First-principles data

[HSE06 on r2SCAN geometries] InGaZnO4 in a low-density amorphous state at 5.53 g/cm³, Ga atom (bonded to 4 O; 3.21 Å from the defect) at an O vacancy (charge +2; the missing O was bonded to 1 In, 1 Ga and 2 Zn; nearest metals Ga at 2.4 Å, In at 2.5 Å, Zn at 2.5 Å, Zn at 2.8 Å and Ga at 3.2 Å) (remark: such values missed their lab check; a learned potential made the glass): ⁷¹Ga quadrupole coupling C_Q (eQV_zz/h) = 15.6 MHz
[DFT (r2SCAN)] amorphous oxide of Ga and Zn in the atomic ratio 1:5, Ga atom (neighbours O at 1.83, 1.83, 1.99 and 2.21 Å; H at 1.60 Å; nearest metal Zn at 2.91 Å; 1.6 Å from the defect) at an O vacancy holding one H (charge -1; as H on metal; the missing O was bonded to 2 Ga and 1 Zn; nearest metals Ga at 1.7 Å, Zn at 1.8 Å, Ga at 2.5 Å, Zn at 3.1 Å and Zn at 3.3 Å) (remark: such values missed their lab check; a learned potential made the glass; metals trap two of the electrons, and in HSE06 such forms are almost never as stable as charge +1): ⁷¹Ga quadrupole coupling C_Q (eQV_zz/h) = 22.4 MHz, EFG asymmetry parameter η = 0.23
[LAK on r2SCAN geometries] amorphous-phase Ga2O3, Ga atom (bonded to 4 O; to 5 O without the defect; 3.68 Å from the defect) at interstitial H (charge -1; as a hydroxyl; nearest metals Ga at 2.0 Å, Ga at 2.5 Å, Ga at 2.5 Å, Ga at 3.1 Å and Ga at 3.7 Å) (remark: such values missed their lab check; a learned potential made the glass; metals trap two of the electrons, and in HSE06 such forms are almost never as stable as charge +1): ⁷¹Ga quadrupole coupling C_Q (eQV_zz/h) = 19.1 MHz
[DFT (r2SCAN)] amorphous In-Ga-Zn oxide (In:Ga:Zn = 1:2:1), Ga atom (bonded to 4 O; 2.93 Å from the defect) at an O vacancy (charge +2; the missing O was bonded to 2 Ga and 1 Zn; nearest metals Zn at 2.1 Å, Ga at 2.7 Å, Ga at 2.9 Å, Ga at 3.3 Å and Ga at 3.3 Å) (remark: such values missed their lab check; a learned potential made the glass; includes a lasting rearrangement of the glass): ⁷¹Ga quadrupole coupling C_Q (eQV_zz/h) = -34.0 MHz, EFG asymmetry parameter η = 0.49